SiH2(OCH3)2(g) + SiH4(g) → 2 SiH3OCH3(g) by transition-state theory with Eckart tunneling on ωB97M-V//ωB97X-D3(BJ) (remark: not checked against measurements; part of the path wasn't followed, so the barrier may be higher) => log10 of the high-pressure-limit rate constant (cm³ molecule⁻¹ s⁻¹) at 100 °C -28.8, log10 of the high-pressure-limit rate constant (cm³ molecule⁻¹ s⁻¹) at 200 °C -25.6, log10 of the high-pressure-limit rate constant (cm³ molecule⁻¹ s⁻¹) at 300 °C -23.4, log10 of the high-pressure-limit rate constant (cm³ molecule⁻¹ s⁻¹) at 400 °C -21.9
amorphous Al2O3 bearing 7.2 OH groups per square nanometer, C atom (in C2H5Zn; bonded to 2 H, C and Zn) of the adsorbed product of the step O-H* + ZnEt2 → O-ZnEt* + C2H6, surface coverage 0.90 nm⁻² by HSE06 ΔSCF on r2SCAN+rVV10 geometries (remark: not checked against measurements; one small patch, and a learned potential made the glass; the surface is metastable, as it has a lower form; the product may have lower forms) => carbon 1s core-level binding energy shift relative to C with 2 H, C and Zn neighbours in gaseous diethylzinc -0.06 eV
clean (-111)-oriented monoclinic ZrO2 surface, C atom (bonded to 3 H and N; C-N 1.45 Å; one of 7 alike) of intact adsorbed Zr(NMe2)4, surface coverage 0.75 nm⁻² by r2SCAN ΔSCF on r2SCAN+rVV10 geometries (remark: its lab check passed, but had no case like this; at best metastable, as a reacted form is lower) => C 1s binding energy (referenced to the vacuum level of the adsorbate-free surface, calibrated to one measured line) 290.47 eV
polar Pca2₁ HfO2 containing Be on 3.12% of cation sites together with compensating O-site vacancies on 1.56% of O sites, (001)-oriented film at 0% epitaxial strain, biaxial, one Hf31BeO63 special quasirandom structure, uniform switching through the t-phase by HSE06 on r2SCAN+rVV10 geometries (remark: the tetragonal structure is distorted) => calculated band gap E_g (at the transition state) 6.06 eV
bixbyite indium(III) oxide, Be substitutional on In, charge +1, spin 1, on the In site with 6 O at a mean 2.19 Å, about C1 symmetry, nucleus: In with 6 O at 2.14 to 2.32 Å, 2.14 Å from the atom with the most spin by HSE06 (remark: a lower, rearranged state exists; the sign means little, as η is near 1) => ¹¹⁵In nuclear quadrupole coupling constant 55.1 MHz, η 0.95
amorphous In-Zn oxide (In:Zn = 1:3), Zn atom (bonded to 4 O; 2.67 Å from the defect) at an O vacancy (charge +2; the missing O was bonded to 1 In and 3 Zn; nearest metals Zn at 2.4 Å, In at 2.4 Å, Zn at 2.5 Å, Zn at 2.7 Å and Zn at 2.9 Å) by r2SCAN (remark: not checked against measurements; a learned potential made the glass; without the cell's charged background, about 0.2 eV higher per unit of positive charge; with the core hole its sign may differ) => initial-state chemical shift of the Zn 1s binding energy from its mean in the defect-free film 0.53 eV, Zn 1s BE shift (initial state only, same atom, defective minus pristine) 0.56 eV
wurtzite zinc(II) oxide, complex of a Na substitutional on Zn and a Na substitutional on Zn, charge -1, spin 1/2, about Cs symmetry, nucleus: Zn with 4 O at 1.96 to 1.98 Å, 4.81 Å from the atom with the most spin, mean of 2 alike by PBEsol on HSE06 geometries (remark: another electronic state than HSE06's; the isotropic part lacks core polarization) => a_iso(⁶⁷Zn) -2.59 MHz, ⁶⁷Zn anisotropic hyperfine constant b (A∥ = a + 2b) 0.38 MHz
amorphous InGaZnO4 of low density (5.53 g/cm³), O atom (bonded to 1 In, 1 Ga and 2 Zn; 3.60 Å from the defect) at two interstitial H from a split H2 (charge 0; as one H on metal and a hydroxyl; the metals nearest to either H are Zn at 1.6 Å, Ga at 2.4 Å, Zn at 2.5 Å, Ga at 2.6 Å and Zn at 2.7 Å) by HSE06 on r2SCAN geometries (remark: such values missed their lab check; a learned potential made the glass) => electric quadrupole coupling constant C_Q of the O-17 nucleus 3.87 MHz
amorphous In-Ga oxide (In:Ga = 1:1), O atom (bonded to 1 In and 2 Ga; 2.52 Å from the defect) at an O vacancy holding one H (charge +1; as H on metal; the missing O was bonded to 3 Ga; nearest metals Ga at 1.7 Å, Ga at 2.0 Å, Ga at 2.3 Å, Ga at 3.3 Å and In at 3.5 Å) by r2SCAN (remark: such values missed their lab check; a learned potential made the glass) => electric quadrupole coupling constant C_Q of the O-17 nucleus 5.86 MHz, quadrupole asymmetry parameter η 0.33
single Zr atom on suspended single-layer InSe with one V_Se in the top face by r2SCAN+rVV10 (remark: not checked against measurements; leaving the opening costs more) => permeation barrier across the sheet, referenced to the lowest-energy site 1.74 eV
cubic MgO (magnesia) (Fm-3m), B substitutional on Mg, q = +1, C3v by r2SCAN => average distance between the defect B atom and 3 neighboring O atoms 1.408 Å, net μ_spin 0 μ_B
SiO2(101) (α-cristobalite, 4.9 single silanols/nm²), reaction O-InMe2* + glycol → O-InMe(OCH2CH2OH)* + CH4 (co-reactant's ligand exchange; following O-H* + InMe3 → O-InMe2* + CH4; the grafted In is bonded to one O and one OH of the surface), cell area 1.63 nm² by r2SCAN+rVV10 => saddle-point imaginary-mode frequency (lower bound) 1141 1/cm
wurtzite gallium(III) nitride, Pt substitutional on Ga, charge +2, spin 1/2, about Cs symmetry, nucleus: N with 1 Pt at 1.96 Å and 3 Ga at 2.01 to 2.03 Å, 1.96 Å from the atom with the most spin by HSE06 => ¹⁴N principal hyperfine coupling constant (smallest in magnitude) -0.86 MHz, ¹⁴N HFC principal value A_ii (second largest in magnitude) -2.27 MHz, ¹⁴N HFC tensor principal value of greatest magnitude 9.28 MHz, core-polarization contribution to the ¹⁴N isotropic hyperfine coupling constant -3.12 MHz
cubic Al3InP4 (P-43m), Pt substitutional on In, ordered alloy by HSE06 (remark: spin-orbit coupling matters here, and is left out; less sure for a partly filled d or f shell; the host's gap may be too narrow) => transition level ε(0/1+) measured from the VBM 0.55 eV, transition level ε(0/1+) measured down from the CBM 1.85 eV, transition level ε(1-/0) measured from the VBM 1.35 eV, transition level ε(1-/0) measured down from the CBM 1.05 eV, transition level ε(2-/1-) measured from the VBM 1.86 eV, transition level ε(2-/1-) measured down from the CBM 0.54 eV
SiHI2 adsorbed on Si-terminated IrSi(011) (axes b < a < c) precovered with 2.5 CH2CHCH2 per nm², supercell area of 1.57 nm² by RPBE//rev-vdW-DF2 (remark: the same calculation in rev-vdW-DF2 missed its lab check on clean surfaces; the layer rearranges into a higher form than its reference, and a lower one may exist; an adsorbed state may be short-lived) => ΔE_ads relative to the clean surface (positive = weaker adsorption) 0.69 eV
amorphous ternary oxide containing gallium and zinc in a mole ratio of 1 to 5, O atom (neighbours Zn at 1.88 Å (which has 4 O), Zn at 1.89 Å (3 O), Zn at 1.95 Å (4 O), Zn at 2.09 Å (5 O); 2.82 Å from the defect) at interstitial H (charge -1; as H on metal; nearest metals Zn at 1.6 Å, Zn at 1.8 Å, Zn at 3.0 Å, Zn at 3.0 Å and Zn at 3.2 Å) by r2SCAN (remark: not checked against measurements; a learned potential made the glass; usually not the lowest form at this charge; without the cell's charged background, about 0.2 eV higher per unit of positive charge; with the core hole its sign may differ) => initial-state chemical shift of the O 1s binding energy from its mean in the defect-free film -0.34 eV, O 1s BE shift (initial state only, same atom, defective minus pristine) -0.50 eV
tetragonal NbAs (niobium arsenide) (I4_1md), self-supporting film (orientation (112), thickness 0.68 nm), asymmetric slab of 6 atomic layers, ordered N adlayer (3.2 atoms/nm²) on the Nb-terminated top surface by RPBE on rescaled r2SCAN geometries (remark: this method missed its lab check on elements' work functions) => mean work function φ (upper and lower surfaces) 4.52 eV
Ge interstitial in a-AlN, charge state q = +1, lowest-energy site per supercell, averaged over supercells by r2SCAN (remark: a learned potential made the glass; charge or spin leaves the guest in some cells) => Ge Bader charge 0.52 e, spin moment of the whole cell (N↑ − N↓) 1 μ_B
reaction Rh(MeCp)(chd)* → Rh(cyclo[C(CH2)CHCHCHCH])(chd)* + H* on Rh(211) precovered with 7.9 NH per nm², 1.78 nm² cell, chd: 1,3-cyclohexadiene by RPBE//rev-vdW-DF2 => E_TS − E(gas-phase reactant) 2.38 eV
ferroelectric LiNbO3 (R3c), interstitial Ar by r2SCAN with HSE06 band edges (remark: the carriers may be the host's own; a lower state may be missing; the guest may have taken a host atom's site; a further charge may be stable) => most positive stable charge 4 e, minimum stable charge q_min 0.00 e
cubic ZrN (zirconium mononitride) (Fm-3m), freestanding nanowire (growth direction [100], diameter 0.45 nm), 6 atoms/cell, cell formula Zr3N3 by r2SCAN (remark: magnetic here, unlike the bulk, perhaps spuriously) => average bond length change upon relaxation from the ideal cut -3.9 %, maximum internuclear distance across the wire 3.3 Å
(La, Ga) co-substituted perovskite BaTiO3 (4 La on Ba sites and 4 Ga on Ti sites per 8 formula units), single quasirandom atomic arrangement, relaxed to σ_ij = 0 by PBEsol (remark: not checked against measurements) => formation energy relative to 0.5 perovskite BaTiO3 + 0.5 perovskite LaGaO3 55.4 meV per formula unit
HCO* → CH* + O* on Si-terminated Mo3Si(110) with 17.7 Si/nm² preadsorbed, supercell area of 1.35 nm² by harmonic transition-state theory on optB88-vdW//rev-vdW-DF2 (remark: the same calculation in rev-vdW-DF2 missed its lab check on clean surfaces' barriers; the surface itself rearranges; the search may have missed a lower arrangement of the layer) => log10 of the forward rate coefficient in s⁻¹ at 200 °C 9.4, log10 of the forward rate coefficient in s⁻¹ at 300 °C 10.0, log10 of the forward rate coefficient in s⁻¹ at 400 °C 10.5
β-Ga2O3 (C2/m), Tc on Ga's site, charge +2, spin 1, on the Ga site with 6 O at a mean 2.00 Å, about C1 symmetry, nucleus: Ga with 4 O at 1.81 to 1.93 Å, 3.4 Å from the atom with the most spin by DD-PBE0 on HSE06 geometries => C_Q(⁶⁹Ga) 36.7 MHz, spin density integrated over the atom's Voronoi cell 0.007 electrons